When Hf0.5Zr0.5O2 (Pca2₁) ((011) film under -3% biaxial strain, one quasirandom Hf16Zr16O64 supercell, lowest of the unconstrained polarization-reversal paths found, 32 f.u. reversed) is calculated with HSE06 on r2SCAN+rVV10 geometries, the theoretical band gap Eg (at the transition state) is 5.41 eV. When polar orthorhombic HfO2 (space group 29) with cation-site Eu at 18.8% and compensating O vacancies on 4.69% of the O sublattice (fully relaxed, single Hf26Eu6O61 SQS) is calculated with r2SCAN meta-GGA (remark: not checked against measurements; the polar phase is strongly distorted; a more distorted form of the stress-free polar phase is lower), the ε∞ (mean) is 4.55. When Nb(i) diffusion in RuSi in Pm-3m, No. 221 is calculated with r2SCAN meta-GGA (remark: not checked against measurements; a lower path may be missing), the migration barrier within the (100) plane is 2.44 eV, the migration energy for three-dimensional diffusion is 2.48 eV, the solution energy at the highest saddle point, relative to bulk Nb is 9.52 eV and the activation energy for migration as a true interstitial, with no stop on a host atom's site is 1.45 eV. We ran r2SCAN+rVV10 on one Na atom on free-standing pristine monolayer 1H-WSe2, at 4% biaxial tension (remark: this method missed its lab check) and found that its Eb at the lowest-energy site, relative to the free atom (positive = bound) is 1.42 eV, its ETS − E_free atom for penetration through the sheet is 2.59 eV, its energy relative to bulk Na at its deepest site is -0.28 eV and its saddle-point energy for Na permeation through the sheet, relative to bulk Na is 3.72 eV. We ran r2SCAN + T-matrix and Boltzmann transport on Ni on Al's site in wurtzite AlN in P63mc (charge -1, 2 unpaired electrons, no free-carrier scattering, 1e20 defects/cm³) (remark: this method missed its lab check on dopants that give free carriers; the defect's scattering is probably a little low; leaves out scattering by the defect's spin or reorientation) and found that its average phonon-defect scattering rate at 2 THz is 2.6 ns⁻¹, its average phonon-defect scattering rate at 3 THz is 45 ns⁻¹, its average phonon-defect scattering rate at 4 THz is 200 ns⁻¹, its average phonon-defect scattering rate at 6 THz is 120 ns⁻¹, its average phonon-defect scattering rate at 8 THz is 89 ns⁻¹ and its average phonon-defect scattering rate at 12 THz is 99 ns⁻¹. We ran HSE06+D3(BJ)//r2SCAN+rVV10 on Sb_4/1T-PtSe2 (monolayer) (most stable cluster geometry obtained, surface reaction not included) (remark: the same calculation in r2SCAN+rVV10 missed its lab check; the intact adatom is only metastable) and found that its binding energy per atom relative to isolated adatoms (positive = bound) is 1.79 eV. When the etch step (*O)2Si(OH)2 + H2O(g) + H2O(g) → (*O)Si(OH)3 + *OH + H2O(g) (H2O breaking the Si-O back bond, with a second H2O as the proton's relay; once the site has reacted with 1 H2O) on amorphous SiO2 surface with 1.4 free OH/nm² (at the Si atom initially coordinated to four O atoms at 1.61, 1.62, 1.63 and 1.63 Å, breaking the 1.63 Å bond, 1.45 nm² supercell) is calculated with r2SCAN+rVV10 (remark: one patch of a glass that a learned potential made; one site of one small amorphous model; the surface is metastable, as it has a lower form), the Δμ⊥ per cell (outward positive, post-step minus pre-step surface, any gas product gone) is -0.37 e Å. We ran PBEsol on HSE06 geometries on the gallium–gallium complex (Ga(Si)–Ga(Si)) in zinc-blende SiGe (an ordered alloy, charge -1, spin 1/2, about C2v symmetry, nucleus: Ga with 4 Ge at 2.42 to 2.45 Å, part of the defect, 2.44 Å from the atom with the most spin, mean of 2 alike) (remark: the cell is far too small for this state; the isotropic part lacks core polarization) and found that its Fermi contact term for ⁶⁹Ga is -2.32 MHz and its ⁶⁹Ga anisotropic hyperfine parameter b (A∥ = a + 2b) is 12.7 MHz.